DFT results

InAlNSb (space group Pmm2) was studied in PET-OMat-S (machine-learned potential) (remark: doubtful: it relaxed to a cell whose proportions differ from the given one's by over 8%), where its minimum optical phonon frequency ω_min at the Γ point (imaginary modes negative) equals 53.39 1/cm.
Within DFT (PBEsol), NbVN2 (space group Pmm2) is found to have a minimum optical phonon frequency ω_min at the Γ point (imaginary modes negative) of 263.8 1/cm.
Al2SbAs (space group R3m) (-1.6% biaxial strain in the (0001) plane) was studied in PET-OMat-S (machine-learned potential), where its minimum optical phonon frequency ω_min at the Γ point (imaginary modes negative) equals 56.96 1/cm.
InBi (space group P4/nmm) (-1.2% uniaxial strain along [001]) was studied in DFT (PBE), where its minimum optical phonon frequency ω_min at the Γ point (imaginary modes negative) equals 41.69 1/cm.
Within MACE-MPA-0 (machine-learned potential), ordered Hf0.5Ti0.5SeTe (space group P2/m) is found to have a minimum optical phonon frequency ω_min at the Γ point (imaginary modes negative) of 62.10 1/cm.
ordered AlP0.5Sb0.5 (space group P3m1) was studied in DFT-LDA, where its minimum optical phonon frequency ω_min at the Γ point (imaginary modes negative) equals 70.01 1/cm.
Within PET-MAD-S 1.6+D3(BJ) (machine-learned potential), ordered In0.6Ga0.2Al0.2Sb (space group Cm) is found to have a minimum optical phonon frequency ω_min at the Γ point (imaginary modes negative) of 41.06 1/cm.
ordered CuGa0.5Al0.5O2 (space group P-3m1) was studied in DFT-LDA, where its minimum optical phonon frequency ω_min at the Γ point (imaginary modes negative) equals 67.18 1/cm.